adatom of Cl on free-standing puckered monolayer SnS by r2SCAN+rVV10 (remark: one charge is never the lowest in HSE06 (negative U); such values missed their lab check) -> (0/+1) thermodynamic transition level above the valence band edge 0.57 eV, (0/+1) thermodynamic transition level below the conduction band edge 1.30 eV, CTL (+1/0) w.r.t. vacuum -4.39 eV, (-1/0) thermodynamic transition level above the valence band edge 0.64 eV, (-1/0) thermodynamic transition level below the conduction band edge 1.23 eV, CTL (0/-1) w.r.t. vacuum -4.31 eV
amorphous gallium-zinc oxide (1:5 Ga:Zn), Zn atom (neighbours O at 1.92, 1.98 and 2.02 Å; H at 1.72 Å; nearest metal Ga at 2.96 Å; 1.72 Å from the defect) at an O vacancy holding one H (charge 0; as H on metal; the missing O was bonded to 1 Ga and 3 Zn; nearest metals Ga at 1.7 Å, Zn at 2.0 Å, Zn at 2.0 Å, Zn at 2.2 Å and Zn at 3.1 Å) by r2SCAN (remark: not checked against measurements; a learned potential made the glass; the isotropic part lacks core polarization; this form is never the stable one in HSE06) -> isotropic part of the ⁶⁷Zn hyperfine interaction 9.8 MHz, ⁶⁷Zn HFC tensor principal value of least magnitude 7.9 MHz, intermediate-magnitude principal component of the zinc-67 hyperfine interaction 8.7 MHz, principal value of A(⁶⁷Zn) with the largest magnitude 12.8 MHz